DFT results

the reaction Al(N(CH3)2)2* + TiCl4* → Al(N(CH3)2)2Cl* + TiCl3* on Al-terminated Al3Ti(110) by RPBE//rev-vdW-DF2 -> activation energy relative to the separately adsorbed reactants 0.92 eV
reaction Ir(hfac)(CO)2* + O* → Ir(CF3C(O)CC(CF3)O)(CO)2* + OH* on Ir(111), hfac: hexafluoroacetylacetonate by r2SCAN+rVV10//rev-vdW-DF2 (remark: the same calculation in rev-vdW-DF2 missed its lab check) -> activation energy relative to the separately adsorbed reactants 1.66 eV
elementary step acac* + CH3CH2OH* -> Hacac* + CH3CH2O* on the Rh(111) surface, Hacac: acetylacetone (enol), acac: acetylacetonate by RPBE//rev-vdW-DF2 (remark: a lower minimum lies just before the saddle) -> activation energy relative to the separately adsorbed reactants 0.30 eV
the reaction Mo((CH3)3CN)2Cl2* + O* → Mo(CH3C(CH2)(CH3)N)((CH3)3CN)Cl2* + OH* on Mo(110) by rev-vdW-DF2 (remark: this method missed its lab check) -> activation energy relative to the separately adsorbed reactants 1.31 eV
NH3_ads + Cl_ads → NH2_ads + HCl_ads over MnP-type RhSi(011) with Si termination (cell axes b < a < c) by rev-vdW-DF2 (remark: this method missed its lab check; a lower minimum lies just before the saddle) -> activation energy relative to the separately adsorbed reactants 1.30 eV
the reaction HCl* + O* → OH* + Cl* on Si-terminated NbSi2(10-12) by optB88-vdW//rev-vdW-DF2 (remark: the same calculation in rev-vdW-DF2 missed its lab check; the surface itself rearranges) -> activation energy relative to the separately adsorbed reactants 0.12 eV
the reaction AlH2* + CuI* → AlH2I* + Cu* on Cu(111) by rev-vdW-DF2 (remark: this method missed its lab check; close to its periodic image, so may depend on the cell's size; a lower minimum lies just before the saddle; the top lies below the separated reactants or products) -> activation energy relative to the separately adsorbed reactants -0.08 eV
ε-TaN(10-11) surface reaction Ta(CH3O)3N(ad) + H(ad) → Ta(CH3O)2N(ad) + CH3OH(ad) (N termination) by RPBE//rev-vdW-DF2 (remark: the saddle is only one stage's, and another may be higher; DFT didn't follow the whole path) -> activation energy relative to the separately adsorbed reactants 2.16 eV